TM predicts that YTaSbO [P4/nmm, tetragonal] has a near-Fermi-level density of states (DOS, window half-width ≈ 0.2 eV) of 0.500 states/eV per atom.

HSE06 hybrid DFT gives ordered GaP$_{0.5}$Sb$_{0.5}$ [Cm, monoclinic] a calculated E$_{g}$ of 1.04 eV.

MACE-MPA-0 (machine-learned potential) gives BaCa$_{2}$Mg [P4/mmm, tetragonal] a volume per atom of 41.3 A^3/atom.

vdW-DF-C09 predicts that CsKPbF$_{6}$ [P3m1, trigonal] (remark: doubtful: the cell is unstable against strain in DFT) has a Voigt–Reuss–Hill shear modulus of 13.14 GPa, a modulus of elasticity (Hill average) of 34.77 GPa, a Voigt-Reuss-Hill Poisson ratio ν$_{VRH}$ of 0.324, a polycrystalline longitudinal sound velocity of 3.062 km s⁻¹, a transverse sound velocity v$_{t}$ of the polycrystalline aggregate of 1.564 km s⁻¹ and a Debye temperature derived from elastic moduli of 203.1 K.

r2SCAN meta-GGA gives TlInZnSiTe$_{4}$ [I222, orthorhombic] a ΔE$_{f}$ of -0.31 eV/atom.

PET-MAD-S 1.6 (machine-learned potential) predicts that RuPtCuAl3 [I4/mmm] has a Debye temperature derived from elastic moduli of 433.5 K.

DFT-LDA predicts that Ca$_{2}$Ag$_{3}$Au$_{3}$Ga$_{4}$ [Imm2, orthorhombic] has a near-Fermi-level density of states (DOS, window half-width ≈ 0.4 eV) of 0.330 states/eV per atom.

HSE06 hybrid DFT gives TiSi$_{3}$C$_{4}$ [Amm2, orthorhombic] a calculated E$_{g}$ of 2.38 eV.